Computed values

compound	symmetry	system	functional	remark	result	lab value
rhombohedral MgHf$_2$C	No. 160	substitutional silicon impurity at the carbon site, on 1 of 7 sublattice sites	DFT (LDA)	doubtful: it includes the strain energy of another functional's geometry	energy of substitution 2.52 eV	-
tetragonal Mo$_4$AlS$_8$ (001) surface	No. 119	9.7 Å thick film	HISS	doubtful: this k-mesh is coarse for a metal	electron affinity 4.75 eV	-
orthorhombic Mn$_2$PtPd (110) surface	No. 47	4.4 Å thick film	DFT-PBEsol	not the ground state	average distance from each atom to its closest neighbor 2.586 Å; height difference between the highest and lowest nuclei in the film 2.349 Å; minimum nearest-neighbour distance 2.579 Å	-
tetragonal Sc$_3$Pd$_2$Ni	No. 123	substitutional gold impurity at the palladium site, on 1 of 8 sublattice sites	r2SCAN+SOC	-	electronic DOS in a window of about ±0.4 eV centered on the Fermi energy 0.646 states/eV per atom	-
tetragonal Au$_5$Sn$_4$	No. 87	-	DFT-PBEsol	-	ΔE$_f$ -0.07 eV atom⁻¹	-
monoclinic Ga$_6$AlSb$_7$	No. 8	substitutional lead impurity at the gallium site (site 2 of 6), on 1 of 18 sublattice sites	DFT (r2SCAN)	doubtful	energy of substitution 1.21 eV	-
LaTe2S	-	sheet	DFT (r2SCAN)	-	electronic DOS in a window of about ±0.4 eV centered on the Fermi energy 0.163 states/eV per atom	-
trigonal Al<sub>8</sub>Cu<sub>2</sub>MoW	P312, No. 149	neutral Mo antisite on the Cu site (Mo<sub>Cu</sub>) (next to 9 Al and 3 W), 36-atom simulation cell	HSE12s+SOC	-	electronic DOS in a window of about ±0.4 eV centered on the Fermi energy 0.353 states/eV per atom	-
tetragonal Ca$_4$Sb$_2$N	No. 139	-	DFT-PBEsol	-	electronic DOS in a window of about ±0.2 eV centered on the Fermi energy 0.466 states/eV per atom; G$_{VRH}$ 25.02 GPa; Young's modulus (Voigt–Reuss–Hill average) 64.43 GPa; second-order elastic constant C$_{11}$ 98.64 GPa; second-order elastic constant C$_{12}$ 24.27 GPa; second-order elastic constant C$_{13}$ 27.48 GPa	-
orthorhombic NaHF$_2$ (001) surface	No. 58	8.6 Å thick film	DFT (LDA)	-	calculated energy band gap 6.33 eV	-
monoclinic ordered Si$_{0.5}$Ge$_{2.5}$C$_2$	No. 8	-	DFT (r2SCAN)	-	ΔE$_f$ 0.35 eV atom⁻¹	-
C40 CrSi$_2$ (0001) surface	-	10.5 Å thick film	DFT-PBEsol	-	workfunction 4.33 eV	CrSi2 (P6222): work function = 3.9 eV (approximate mid-value of reported values)
rhombohedral La$_2$NiZnO$_6$	No. 148	-	hybrid DFT (HSE06)	-	calculated energy band gap 2.04 eV	-
monoclinic HgZn$_7$SeTe$_7$	No. 6	substitutional bismuth impurity at the tellurium site (site 3 of 7), on 1 of 14 sublattice sites	DFT-PBEsol	doubtful	cell spin magnetic moment 0.333 Bohr magnetons; maximum local spin moment 0.058 Bohr magnetons	-
plattnerite (PbO$_2$)	-	substitutional copper impurity at the lead site, on 1 of 8 sublattice sites	DFT (r2SCAN)	doubtful: the moment doesn't fit the electron count, so bands are partly filled on this k-mesh	cell spin magnetic moment 0.531 Bohr magnetons; maximum local spin moment 0.236 Bohr magnetons	-
tetragonal ordered In$_{0.6}$Ga$_{0.4}$Te (110) surface	No. 139	9.1 Å thick film	DFT (LDA)	-	workfunction 4.98 eV	-